gas-phase dissociation CoCp(CO)(NMe3)⁻ (in loosely held pieces) → CoCp(NMe3)⁻ (as loosely held pieces) + CO by ωB97M-V//ωB97X-D3(BJ) (remark: not checked against measurements; spin-contaminated) -> ΔE of dissociation at 0 K 2.05 eV
zircon (ZrSiO4), H_i–H_i pair, charge +1, spin 1/2, about C1 symmetry, nucleus: Zr with 8 O at 2.16 to 2.49 Å, with the most spin by HSE (remark: hardly checked against measurements for such a metal; this charge is never the stable one; the orbital term is left out, and may be large; the isotropic part lacks core polarization) -> ⁹¹Zr dipolar hyperfine term T (A∥ = a_iso + 2T) 25.4 MHz
gas-phase dissociative ionization e⁻ + Hf(NMe2)3(OMe) → Hf(NMe2)2(OMe) + NMe2⁺ (rearranged) + 2 e⁻ by r²SCAN-D4//ωB97X-D3(BJ) (remark: not checked against measurements) -> reaction threshold energy from thermochemistry at 0 K 9.80 eV
fourth transition state in the aqueous cleavage of the Si-O bond of SiF3-OSi(OH)3 (a cluster model of SiO2) by H2O2 (keeping its O-O bond), 3 further explicit waters, etchant at 1 mol/L, associative path; at this point: Si-O breaks and H transfer by B3LYP-D4/C-PCM -> Si-O bond distance (bond to the leaving group) 2.415 Å, magnitude of the imaginary frequency ν‡ 447 1/cm
zinc-blende GeSi in No. 216, Au_Si center, ordered model, charge +1, no free-carrier scattering, 1e20 defects/cm³ by r²SCAN + T-matrix and Boltzmann transport (remark: this method missed its lab check on dopants that give free carriers; rough, as its electronic state depends on the k-points; the real, disordered material conducts heat much less well; sensitive to a small gap between the defect's levels) -> reduction in lattice thermal conductivity at room temperature 85 %, added lattice thermal resistivity Δ(1/κL) at room temperature 45 m K/kW
water attack on the B-N bond of the boron nitride model cluster B(OH)2-NHBH2, facilitated by H3PO4, in aqueous solution, 3 further explicit waters, etchant at 1 mol/L, associative path by ωB97M-V/SMD//B3LYP-D4 (remark: this method missed its lab check) -> Gibbs free energy at 25 °C of adduct intermediate Int1 referenced to the infinitely separated reactants 59.2 kJ mol⁻¹
4H-SiC, Ti_Si–H_i pair, on the quasi-cubic site of Si, net spin 1 μB at charge 0 and 0 μB at charge -1, in a metastable form at charge 0 by DD-r²SCAN (remark: one charge is never the lowest (negative U)) -> mass-weighted displacement ΔQ between charge states 0 and -1 1.12 amu^½ Å, largest single-atom relaxation between charge states 0 and -1 0.12 Å
Hf(NMe2)4 adsorbed on fluorinated MgO(111), with 13.1 bridging F per nm², coverage 1.09 per nm², intact by r²SCAN+rVV10 (remark: not checked against measurements; a dense layer's value rather than a lone molecule's) -> binding energy to the surface (negative if bound) -0.63 eV
initially clean α-Al2O3(1-102) surface after adsorption of 0.8 HF molecules per nm², reaction HF(g) → HF(surface, split or whole), 1.22 nm² cell by (RPA+rSE)@PBEsol//r²SCAN+rVV10 (remark: not checked against measurements) -> mean energy of reaction for building up this coverage from zero -2.17 eV
regular Si-N bond near the interface of nitrided SiO2 on the Si(001) surface, 0.0 Å into the amorphous SiO2 from interface 2, total charge 0, reaction: Si-N + H2 → Si-H + H-N by HSE (remark: one path at one site in one model; not checked against measurements) -> activation energy of the forward reaction 1.67 eV, ETS − EFS 1.22 eV, ΔE = E_final − E_initial 0.45 eV
amorphous In-Zn mixed oxide with a molar In-to-Zn ratio of 1:2, Zn atom (bonded to 4 O; 3.29 Å from the defect) at interstitial H (charge +1; as a hydroxyl; nearest metals Zn at 2.3 Å, Zn at 2.5 Å, In at 2.7 Å, In at 2.7 Å and In at 2.7 Å) by LAK on r²SCAN geometries (remark: such values missed their lab check; a learned potential made the glass; the sign means little, as η is near 1) -> ⁶⁷Zn quadrupole coupling constant (C_Q) -18.2 MHz
hydroxylated anatase TiO2(001) at a terminal OH coverage of 4.7 nm⁻², O atom (in C4H9O; bonded to C, and to Ti of the surface; accepting an H bond from O) of the adsorbed product of the step OH* + tBuOH → OtBu* + H2O, coverage 0.78 per nm² by HSE06 ΔSCF on r²SCAN+rVV10 geometries (remark: not checked against measurements; the real surface's full reconstruction is left out; the product may have lower forms) -> core-level O 1s binding-energy shift (relative to O bonded to H and C in gaseous tBuOH) -1.71 eV
amorphous In-Ga oxide (In:Ga = 1:5), Ga atom (bonded to 5 O; 3.38 Å from the defect) at interstitial H (charge -1; as H on metal; nearest metals Ga at 1.6 Å, Ga at 2.1 Å, In at 2.9 Å, Ga at 3.0 Å and Ga at 3.0 Å) by r²SCAN (remark: not checked against measurements; a learned potential made the glass; usually not the lowest form at this charge; without the cell's charged background, about 0.2 eV higher per unit of positive charge; with the core hole its sign may differ) -> initial-state chemical shift of the Ga 1s binding energy from its mean in the defect-free film 0.03 eV, initial-state ΔBE(Ga 1s) vs. the same atom without the defect 0.09 eV
Ir(EtCp)(cod) adsorbed on Ir(111) precovered with 3.7 CO per nm², 1.61 nm² cell, cod: 1,5-cyclooctadiene by optB88-vdW//rev-vdW-DF2 (remark: the same calculation in rev-vdW-DF2 missed its lab check on clean surfaces) -> ΔE_ads (negative for stable adsorption) -1.67 eV
wurtzite GaN in P63mc, In on Ga's site next to a vacancy of Ga, net spin 3 μB at charge 0 and 2 μB at charge -1 by r²SCAN (remark: the spin is unsure; such barriers missed their lab check, and real ones can be far lower) -> Marcus-theory energy barrier to electron capture, initial charge 0 0.70 eV, Marcus barrier for hole capture in charge state -1 0.16 eV
monoclinic ZrO2 in P21/c, Nb on Zr's site next to Si on Zr's site, charge 0, C1 symmetry by PBEsol at r²SCAN's lattice -> mean separation of the defect's silicon atom from 3 neighbouring oxygen atoms 1.675 Å